Calculations on the H adatom on Rh(111) at an initial EtCp coverage of 1.9 nm⁻² (supercell area of 1.57 nm²) with rev-vdW-DF2 yield a closest H(ads)–Rh(surf) contact of 1.82 Å.